compound  symmetry  case  method  remark  ΔE<sub>f</sub> [eV atom⁻¹]
NbMo<sub>2</sub>Co<sub>3</sub>  P-6m2  -  SOGGA11  doubtful: it includes the strain energy of another functional's geometry  0.15
Zr<sub>4</sub>IrCu  P4/mmm  -  DFT (PBEsol)  -  -0.35
joséite-B (Bi<sub>4</sub>Te<sub>2</sub>S)  -  -  rVV10  -  -0.23
CaCe<sub>3</sub>Se<sub>2</sub>S<sub>2</sub>  Cmmm  (1+1) SL  TM  doubtful: it includes the strain energy of another functional's geometry  -1.99
HfZrCuAgSn<sub>4</sub>  Pmm2  (1+1) SL  r2SCAN meta-GGA  -  -0.23
CoNiInBi  Pmn2<sub>1</sub>  -  PET-OMat-S (machine-learned potential)  -  0.11
MoWB<sub>4</sub>  R-3m  (2+2) SL  DFT (PBEsol)  -  -0.44
Ti<sub>2</sub>Cu<sub>3</sub>Ag<sub>3</sub>  Pmm2  (1+1) SL  PET-MAD-S 1.6 (machine-learned potential)  -  0.08